First-principles data

Within DFT (LDA), W-substituted CaTiO3 perovskite (1 W replacing Ti, 1 Ca vacancy, 8-f.u. cell) (most favorable arrangement found, cell and ions relaxed, space group P1, referred to pseudo-cubic axes a ≤ b ≤ c) (remark: not checked against measurements; the perovskite cell's tilts and polarity may come from its cation order; includes local shifts around the defects) is found to have a mean polar off-centring of titanium along the a axis of 0.027 angstrom, a mean Ti polar displacement ⟨ub⟩ of 0.022 angstrom and an average c-axis polar displacement of titanium atoms of 0.042 angstrom.